compound; space group; system; method; remark; result; measured
ScPS2; Cm; -; DFT-PBEsol; -; CBM effective mass 0.44 m_e; -
tetragonal Ba2Ca2P2O; I4/mmm; same cell size and shape as Ba2Sr2P2O; hybrid DFT (HSE06); -; calculated direct band gap 1.379 eV; -
monoclinic Ca4Pd4MgZn intermetallic; C2/m; -; DFT-PBEsol; -; incompressibility 65 GPa; -
orthorhombic Rb2PdCl3Br; Amm2; -; DFT (r2SCAN); doubtful; harmonic mean of the directional hole effective masses 4.079 m_e; -
Ba3Ca3Se5S; Cm; -; DFT-PBEsol; -; formation enthalpy -2.0 eV/atom; -
rhombohedral SrS2O6; R3; -; r²SCAN+D3(BJ)-ATM; -; atomic volume 19 Å^3/atom; -
hexagonal lutetium tantalum arsenide LuTaAs2; P63/mmc; -; optB88-vdW; -; formation enthalpy -0.8 eV/atom; -
cubic ZrC; -; -; DFT-PBEsol; without LO-TO splitting; highest-frequency Γ mode without LO–TO splitting 444 cm-1; zone-centre TO phonon 13 THz (zone-centre optical mode, TO and LO not distinguished)
cubic Rb2AsAgCl6; Fm-3m; -; SCAN0; -; calculated band gap 2.9 eV; -
HfAuAl; F-43m; -; DFT (r2SCAN); -; CBM effective mass 0.38 m_e; -
cubic zinc lanthanum oxide ZnLa3O; Pm-3m; -; SG4; -; wavenumber of the lowest-lying optical phonon at the Brillouin zone centre (negative if imaginary) 62.01 cm-1; -
orthorhombic zirconium tantalum silicide ZrTaSi; Fmmm; -; PET-OMAD-S (machine-learned potential); -; "G_VRH 91.18 GPa; polycrystalline Young's modulus (Hill) 228.2 GPa; energy per atom referenced to the P4/nmm structure 29.39 meV per atom; ν_VRH 0.251; isotropic aggregate VP 5.318 km s⁻¹; transverse elastic wave velocity in the polycrystal 3.066 km s⁻¹"; -
orthorhombic ordered Sn0.5Ge0.5O2; Pmmm; uniaxial [100] strain of +1.5%; MACE-MPA-0 (machine-learned potential); -; atomic volume 11 Å^3/atom; -
full-Heusler TaFe2Al; -; ε_biax = +0.8% in the (110) plane; EAM (force field); -; "E_strained − E_unstrained 1.114 meV per atom; half-trace of the in-plane stress tensor (compression negative) 1.600 GPa"; -
orthorhombic SnSi2O6; Ima2; -; DFT (r2SCAN); -; atomic volume 15 Å^3/atom; -
monoclinic iridium indium aluminum boride Ir4In4AlB; C2/m; -; N12; -; atomic volume 16 Å^3/atom; -
cubic TiIr3 intermetallic; Pm-3m; same cell size and shape as TiNi3; SevenNet-0 (machine-learned potential); without LO-TO splitting; highest-frequency Γ mode without LO–TO splitting 314 cm-1; -
hexagonal BiSeBr; P63mc; ε_biax = +2.25% in the (0001) plane; r²SCAN+D3(BJ); -; "E_strained − E_unstrained 6.361 meV per atom; half-trace of the in-plane stress tensor (compression negative) 1.394 GPa"; -
tetragonal Zn2GeSiN4; I-42m; -; DFT-PBEsol; -; "harmonic mean of the directional hole effective masses 1.227 m_e; G_VRH 107.2 GPa; polycrystalline Young's modulus (Hill) 273.1 GPa; elastic constant C11 285.3 GPa; elastic constant C12 170.5 GPa"; -
cubic IrRhAgGa intermetallic; F-43m; same cell size and shape as IrRhZnGa; PET-OMAD-S (machine-learned potential); without LO-TO splitting; highest-frequency Γ mode without LO–TO splitting 260 cm-1; -
rhombohedral Cu4SiP; R-3m; -; DFT-PBEsol; -; room-temperature resistivity 7 μΩ-cm; -
rhombohedral cadmium aluminum fluoride CdAlF6; R-3m; same cell size and shape as CdTlF6; DFT-PBEsol; -; density of electronic states g(E) within roughly 0.2 eV on either side of the Fermi level 1.794 states/eV per atom; -
cubic IrCd2 intermetallic; Fm-3m; -; SCAN; -; "density of electronic states g(E) within roughly 0.2 eV on either side of the Fermi level 0.458 states/eV per atom; Fermi velocity averaged over the Fermi surface 5.875 10⁵ m/s"; -
tetragonal sodium aluminum gallium sulfide Na2AlGaS4; I-4; -; DFT (r2SCAN); without LO-TO splitting; highest-frequency Γ mode without LO–TO splitting 451 cm-1; -
trigonal CsRbLiGaH6; P3m1; -; DFT-PBEsol; -; "harmonic mean of the directional hole effective masses 0.756 m_e; G_VRH 14.38 GPa; polycrystalline Young's modulus (Hill) 34.93 GPa; elastic constant C11 41.60 GPa; elastic constant C12 14.09 GPa"; -
rhombohedral ordered InP0.2Sb0.8; R3m; -; DFT (r2SCAN); -; formation enthalpy -0.2 eV/atom; -
InGa3Al2N6; Cm; -; DFT-PBEsol; -; total (electronic + ionic) dielectric constant 10; -
PtAu4; I4/m; +1.5% biaxial strain in the (100) plane; DFT (LDA); -; atomic volume 16 Å^3/atom; -
orthorhombic Ba3SrPt4Ni4 intermetallic; Pmm2; -; DFT (r2SCAN); -; "ρ_calc 10.87 g/cm³; mean nearest-neighbor separation 2.832 Å; a 5.450 Å; length of lattice vector b 5.593 Å; unit-cell parameter c 7.593 Å; average distance from Sr to its 16 nearest neighbors 3.222 Å"; -
trigonal Li3YSc2S3Te3; P31m; -; DFT-PBEsol; -; incompressibility 44 GPa; -
orthorhombic PtAu2Cu intermetallic; Cmmm; -; PET-OMat-S (machine-learned potential); without LO-TO splitting; highest-frequency Γ mode without LO–TO splitting 189 cm-1; -
cubic cesium potassium iridium bromide Cs2KIrBr6; Fm-3m; -; PBE0-1/3; -; atomic volume 36 Å^3/atom; -